When V_Zr-V_Si divacancy in zirconium silicide (ZrSi) (Cmcm) is calculated with RPBE (remark: the same calculation in r2SCAN missed its lab check on diffusion in compounds), the migration barrier (along a) is 1.94 eV, the activation energy of diffusion, formation plus migration (along a, stoichiometric crystal at 300 °C) is 5.54 eV, the migration barrier (along c) is 1.94 eV and the activation energy of diffusion, formation plus migration (along c, stoichiometric crystal at 300 °C) is 5.54 eV.
When the reaction SiHI* → SiI* + H* on Si-terminated NiSi2(111) is calculated with harmonic transition-state theory on rev-vdW-DF2 (remark: this method missed its lab check on barriers), the log10 of the forward rate constant in s⁻¹ (200 °C) is 10.4, the log10 of the forward rate constant in s⁻¹ (300 °C) is 10.9, the log10 of the forward rate constant in s⁻¹ (400 °C) is 11.2 and the log10 of the backward rate constant in s⁻¹ (300 °C, per site at unit coverages) is 8.8.